Compound & Case & Functional & Remark & Computed mean energy of the majority-spin W d level in the gap relative to the VBM [eV] & Computed E$_{min}$(W d, majority spin, gap) − E$_{VBM}$ [eV] & Computed top of the majority-spin W d impurity band in the band gap, measured from the valence band maximum [eV] & Filling fraction of the majority-spin W d state in the bandgap [%] & Localization on W of the majority-spin W d level in the gap [%] \\
\hline
α-Ga2O3 (R-3c) with W on 3.12% of the Ga sites (1.3×10²¹ cm⁻³) & periodic array of neutral dopants, at the undoped r2SCAN lattice, site symmetry 3, no spin-orbit coupling & r²SCAN & not checked against measurements & 3.54 & 3.49 & 3.64 & 98 & 78 \\